Simulation summary

| compound | symmetry | system | functional | remark | result |
|---|---|---|---|---|---|
| Fe7InN2 | Fm-3m | - | PBEsol+SOC | - | total magnetic moment per atom 1.54 μ_B/atom |
| Ti4Ru5Ga | #123 | (110) face, thickness t = 4.3 Å | DFT (PBEsol) | - | WF 4.58 eV |
| Ca6As3O2 | #69 | arsenic-site germanium (8-fold site), 1/9 substitution | HSE06 hybrid DFT | doubtful: it includes the strain energy of another functional's geometry | substitution energy E_sub 2.44 eV |
| In3GaN2As2 | #38 | neutral arsenic vacancy, supercell size: 32 atoms, reference: pure elements | DFT-LDA | doubtful: it includes the strain energy of another functional's geometry | E_form 0.71 eV |
| Rb2MgMnF6 | #225 | magnesium-site indium, 1/4 substitution | r2SCAN meta-GGA | - | lattice parameter a 8.423 Å; average nearest-neighbor distance at the 6-coordinate dopant site 2.227 Å; ΔV_atom/V_atom 5.148 % |
| Pd2In | #62 | (010) face, thickness t = 10.4 Å | HSE06 hybrid DFT | - | computed E_g 0.00 eV |
| stannite Cu2ZnGeS4 | #121 | zinc-site carbon, 1/5 substitution | DFT (PBEsol) | - | substitution energy E_sub 5.76 eV |
| Ca5Pd2 | #15 | (001) face, thickness t = 3.8 Å | DFT (PBEsol) | - | electronic DOS in a window of about ±0.2 eV centered on the Fermi energy 0.532 states/eV per atom |
| HfZr2TaN4 | #156 | neutral nitrogen vacancy (next to 3 Hf and 3 Zr), supercell size: 32 atoms, reference: pure elements | MS-B86bl | doubtful: it includes the strain energy of another functional's geometry | E_form 3.10 eV |
| HfTi2C2 | #166 | - | DFT (PBEsol) | - | min. optical phonon freq. at Γ (imag. as negative) 173.5 cm-1 |
| Mn2FeC6N6 | #162 | neutral manganese vacancy, supercell size: 30 atoms, reference: pure elements | DFT (PBEsol) | - | E_form 1.55 eV |
| Y2Te3 | #70 | (010) face, thickness t = 12.1 Å | AM05 | - | IP 4.83 eV |
| Y3O | P6322 | - | r2SCAN+SOC | - | electronic DOS in a window of about ±0.4 eV centered on the Fermi energy 1.103 states/eV per atom |
| LiBaBi | #129 | - | DFT (PBEsol) | - | cell volume per atom 31.5 Å³/atom |
| LaYZn2In2 | P-3m1 | (11-20) surface, 4.6 Å film | DFT (PBEsol) | - | electronic DOS in a window of about ±0.2 eV centered on the Fermi energy 1.025 states/eV per atom |
| SiO2 | #72 | silicon-site zinc (site 2 of 2), 1/12 substitution | HLE17 | - | total magnetization of the cell 1.992 Bohr magnetons; highest spin moment of any atom 0.647 Bohr magnetons |
| TaPdTe2 | P21/c | sheet, 2 layers | rVV10 | doubtful | electronic DOS in a window of about ±0.2 eV centered on the Fermi energy 0.489 states/eV per atom |
| NaAcPo2 | #166 | (11-20) face, thickness t = 7.2 Å | DFT (PBEsol) | - | IP 3.92 eV |
| Al27Cu2Ni16 | #160 | well-separated dopants | DFT (PBEsol) | - | electronic DOS in a window of about ±0.4 eV centered on the Fermi energy 0.257 states/eV per atom; pair binding energy (negative = bound) -0.004 eV |
| Y3C | - | (11-20) thin film, approximately 7 Å thick, with Lu on the outermost Y sites | DFT (PBEsol) | - | electronic DOS in a window of about ±0.2 eV centered on the Fermi energy 0.941 states/eV per atom |
| CuIrS2 | #12 | (100) face, thickness t = 11.7 Å | DFT-LDA | - | electron affinity (EA) 3.78 eV |
| CaMgTaN3 | #11 | (001) face, thickness t = 7.7 Å | DFT (PBEsol) | - | computed minimum direct band gap 1.696 eV |
| Mn6CN2 | #162 | (11-20) face, thickness t = 9.4 Å | optPBE-vdW | doubtful: it includes the strain energy of another functional's geometry | surface energy 2.40 J m⁻² |
| Ti3Ni2 | #123 | (110) face, thickness t = 8.4 Å | HSE06 hybrid DFT | - | electronic DOS in a window of about ±0.2 eV centered on the Fermi energy 0.482 states/eV per atom |